{"compound": "PbO", "space_group": "Pmn21, #31", "system": "+1.6% biaxial strain in the (010) plane, other dimensions held", "method": "DFT (LDA)", "remark": "doubtful", "energy relative to the unstrained cell [meV/atom]": 5.163, "mean in-plane stress, positive in tension [GPa]": 2.792}
{"compound": "WS2", "system": "nanosheet, +2% biaxial strain in its plane", "method": "GFN1-xTB (tight binding)", "energy relative to the unstrained cell [meV/atom]": 9.273, "mean in-plane stress, positive in tension [N/m]": 2.083}
{"compound": "Mg2Cd4Se3Te3", "space_group": "P3m1", "system": "-2.4% uniaxial strain along [11-20]", "method": "MACE-MPA-0+D3(BJ) (machine-learned potential)", "energy relative to the unstrained cell [meV/atom]": 2.015, "uniaxial stress, positive in tension [GPa]": -0.867}
{"compound": "Sn4SiGe3", "space_group": "P3m1, #156", "system": "+1.5% biaxial strain in the (0001) plane", "method": "DFT-r2SCAN", "energy relative to the unstrained cell [meV/atom]": 5.203, "mean in-plane stress, positive in tension [GPa]": 1.837}
{"compound": "Co2NiCu2", "space_group": "R3m", "system": "-0.5% biaxial strain in the (0001) plane", "method": "MACE-MPA-0 (machine-learned potential)", "energy relative to the unstrained cell [meV/atom]": 0.662, "mean in-plane stress, positive in tension [GPa]": -1.893}
{"compound": "Zn3Ga2O6", "space_group": "R3m, #160", "system": "+2% biaxial strain in the (0001) plane", "method": "MACE-MPA-0 (machine-learned potential)", "energy relative to the unstrained cell [meV/atom]": 7.625, "mean in-plane stress, positive in tension [GPa]": 5.061}
{"compound": "CdHgS2", "space_group": "P-4m2, #115", "system": "+1% uniaxial strain along [110]", "method": "DFT-PBEsol", "energy relative to the unstrained cell [meV/atom]": 0.173, "uniaxial stress, positive in tension [GPa]": 0.269}
{"compound": "B2Nb2SO7", "space_group": "Cm, #8", "system": "-1% biaxial strain in the (010) plane", "method": "PET-OMat-S (machine-learned potential)", "energy relative to the unstrained cell [meV/atom]": 2.803, "mean in-plane stress, positive in tension [GPa]": -4.335}
{"compound": "TiMoN2", "space_group": "P-6m2, #187", "system": "+2% biaxial strain in the (0001) plane, other dimensions held", "method": "CHGNet 0.3.0 (machine-learned potential)", "energy relative to the unstrained cell [meV/atom]": 11.50, "mean in-plane stress, positive in tension [GPa]": 8.581}
{"compound": "wurtzite GaSb", "system": "+1.12% shear strain between [1-100] and [11-20]", "method": "PET-MAD-S 1.6 (machine-learned potential)", "energy relative to the unstrained cell [meV/atom]": 0.302, "shear stress [GPa]": 0.326}
{"compound": "CoNi3Si8", "space_group": "Pm-3m, #221", "system": "+0.8% biaxial strain in the (110) plane", "method": "DFT-PBEsol", "energy relative to the unstrained cell [meV/atom]": 1.560, "mean in-plane stress, positive in tension [GPa]": 2.511}
{"compound": "La2ScAlO6", "space_group": "C2/m, #12", "system": "-1.5% biaxial strain in the (100) plane", "method": "DFT (LDA)", "energy relative to the unstrained cell [meV/atom]": 6.710, "mean in-plane stress, positive in tension [GPa]": -6.132}